First-principles data

Task: estimate the DFT (r2SCAN) result for rhombohedral Ca3MoO6(11-20) (#148) (top layer CaO (out of CaO2), then 2 O, Ca, 2 O, 2 Mo, 2 O, Ca, 2 O, CaO2 and 2 Ca and, on the other side, top layer O (out of CaO2), then 2 Ca).
Answer: average surface formation energy 0.94 J m-2, height of occupied surface states above the valence-band maximum (VBM) 0.39 eV and mean direction-averaged surface stress (tensile positive) 0.3 N/m

Task: estimate the DFT (r2SCAN) result for tetragonal Sc2FeRh5B2(210) (#127) (top layer Rh2B2, then Rh and, on the other side, top layer Sc, then Sc and FeRh3).
Answer: average surface formation energy 2.38 J m-2 and mean direction-averaged surface stress (tensile positive) 1.9 N/m

Task: estimate the DFT (r2SCAN) result for the (01-12) surface of Pd3Pb2Se2 (R-3m) (ending in PdPb2 over Se and, on the other side, ending in Se over 2 Pd).
Answer: average surface formation energy 0.79 J m-2 and mean direction-averaged surface stress (tensile positive) 1.1 N/m

Task: estimate the DFT (r2SCAN) result for pyrochlore Bi2Ru2O7(110) (top layer BiRuO3, then 2 O and, on the other side, top layer 2 O, then BiRu).
Answer: average surface formation energy 0.97 J m-2 and mean direction-averaged surface stress (tensile positive) -0.2 N/m

Q: What does DFT (r2SCAN) give for tetragonal BaNb4O6(101) (#123) (top layer NbO2, then BaNb and, on the other side, top layer NbO2, then NbO2 and BaNb)?
A: The average surface formation energy is 1.82 J m-2 and the mean direction-averaged surface stress (tensile positive) is 1.4 N/m.

Q: What does DFT (r2SCAN) give for hexagonal Sm2Co7B3(0001) (#191) (top layer 3 Co, then Sm and, on the other side, top layer SmCo2, then 3 Co)?
A: The average surface formation energy is 2.00 J m-2 and the mean direction-averaged surface stress (tensile positive) is 0.0 N/m.

Task: estimate the DFT (r2SCAN) result for tetragonal La4ZnIn3(001) (#123) (top layer La, then Zn and, on the other side, top layer In, then La, In, La and In).
Answer: average surface formation energy 1.09 J m-2 and mean direction-averaged surface stress (tensile positive) 0.4 N/m

Q: What does DFT (r2SCAN) give for the (100) surface of HfNiCuIn (F-43m) (ending in half a plane of NiCu over HfIn)?
A: The average surface formation energy is 2.06 J m-2 and the mean direction-averaged surface stress (tensile positive) is 1.8 N/m.

Task: estimate the DFT (r2SCAN) result for the (001) surface of ErCu2Si2 (I4/mmm) (ending in Er over Si and, on the other side, ending in Si over 2 Cu).
Answer: average surface formation energy 2.05 J m-2 and mean direction-averaged surface stress (tensile positive) -0.7 N/m

Q: What does r2SCAN+rVV10 give for tetragonal BaSr2SnO(100) (#123) (top layer BaSrO, then SrSn and, on the other side, top layer SrSn, then BaSrO)?
A: The average surface formation energy is 0.87 J m-2 and the mean direction-averaged surface stress (tensile positive) is 1.0 N/m.

Q: What does DFT (r2SCAN) give for tetragonal Hg2GeSiP4(110) (#82) (top layer P, then HgGe and, on the other side, top layer P, then HgSi)?
A: The average surface formation energy is 0.67 J m-2, the surface LUMO depth below the bulk conduction band minimum is 0.18 eV and the mean direction-averaged surface stress (tensile positive) is 0.8 N/m.

Task: estimate the DFT (r2SCAN) result for tetragonal Pd5TlAs(100) (#123) (top layer Pd3As, then Pd2Tl and, on the other side, top layer Pd2Tl, then Pd3As).
Answer: average surface formation energy 1.27 J m-2 and mean direction-averaged surface stress (tensile positive) 1.4 N/m